DFT results

rearranged form of amorphous InGaZnO4 with OH, then modified (added HF: 6.9 per nm²), recoil ejection of GaF2 from the surface, kick along the outward normal to the group GaF2 as a whole, which has 2 Ga-O bonds to the surface and whose Ga lies 1.08 Å below the highest atom, 1.16 nm² cell at 0 K; r2SCAN meta-GGA (remark: not checked against measurements; a learned potential made the glass); frozen-geometry removal energy E_rem of neutral GaF2: 6.97 eV
monoclinic-phase HfO2 (-111), bare prior to replacing O with 2 Cl (0.8 per square nanometre), recoil ejection of HfCl from the surface, kick along the outward normal to the group HfCl as a whole with ligands that it shared with its neighbours, which has 6 Hf-O and 1 Cl-Hf bonds to the surface and whose Hf lies 2.45 Å below the highest atom, 1.31 nm² cell at 0 K; r2SCAN meta-GGA (remark: not checked against measurements); frozen-geometry removal energy E_rem of neutral HfCl: 21.70 eV
initially bare Si(100), with buckled dimers (p(2×2)), then modified (added H: 13.5 per nm²), recoil ejection of H from the surface, kick along the outward normal to the H atom, which has 1 H-Si bond to the surface and is outermost, 1.18 nm² cell at 0 K; PBEsol on r2SCAN geometries (remark: the same calculation in r2SCAN missed its lab check on differences between elements' cohesive energies); energy required to fully detach neutral H without re-optimisation of any atomic positions: 3.85 eV
amorphous Al2O3 bearing F, in a rearranged configuration, recoil ejection of Al from the surface, kick along the outward normal to the Al atom, which has 3 Al-O and 1 Al-F bonds to the surface and lies 2.74 Å below the highest atom, 1.11 nm² cell at 0 K; r2SCAN+rVV10 on r2SCAN geometries (remark: not checked against measurements; a learned potential made the glass); energy required to fully detach neutral Al without re-optimisation of any atomic positions: 17.29 eV